HSE06 predicts that a sheet of hexagonal MoSeTe (No. 186) (2-layer stack) (remark: doubtful) has a me* of 0.56 m_e. HSEsol gives the (0001) surface of Sn2Se3 (R-3c) (6.5 Å film) (remark: doubtful: this k-mesh is coarse for a metal) an ionization energy of 5.40 eV. TM predicts that an alpha-Na3SbS4(100) slab (thickness t = 10.6 Å) (remark: doubtful: it includes the strain energy of another functional's geometry) has a specific surface energy of 0.35 J/m^2. PET-OMAD-S (machine-learned potential) gives monoclinic Au4Cu2Zn3 (No. 12) a modulus of rigidity (Hill average) of 28.94 GPa, a Young's modulus (Voigt–Reuss–Hill average) of 81.22 GPa, a Poisson's ratio from the Hill-averaged bulk and shear moduli of 0.403, a longitudinal acoustic velocity (polycrystalline average) of 3.566 km s⁻¹, a transverse sound velocity vt of the polycrystalline aggregate of 1.438 km s⁻¹ and a Debye temperature (elastic) of 198.1 K. PBEsol predicts that a neutral N-on-C antisite in Hf4Ti2CN5 (P3m1) (48-atom cell) has an average DOS within approximately ±0.4 eV of the Fermi level of 0.311 states/eV per atom. HSE06+D3(BJ) predicts that substitutional Gd on the Y site (GdY) in orthorhombic YSnSe2O (No. 67) (1/6 substitution) (remark: doubtful: it includes the strain energy of another functional's geometry) has a substitutional energy of 0.28 eV. r2SCAN+rVV10 gives InGe6Te8 (R-3) a volume per atom of 30.4 Å^3/atom. PBEsol predicts that an orthorhombic Co2Si(110) slab (No. 62) (thickness t = 7.3 Å) has a net magnetic moment μ of 0.42 μ_B/atom. SCAN+rVV10 gives tetragonal AgAl2Cu2 (No. 83) a formation energy of -0.23 eV atom⁻¹. WC predicts that a neutral Cu-on-Au antisite in LaAuCu4 (F-43m) (24-atom cell, from the pure elements) (remark: doubtful: it includes the strain energy of another functional's geometry) has a formation enthalpy of 1.23 eV. PBEsol predicts that a neutral Br vacancy defect (VBr) (site 2 of 2) in tetragonal CsCuBr3 (No. 139) (30-atom supercell, elemental reference states) has a formation enthalpy of 0.91 eV. WC predicts that a (100) film of Ta4Mo (≈11-Å-thick layer, film plane {210} in the underlying cubic frame, outermost Ta exchanged for Ni) has a workfunction of 4.06 eV.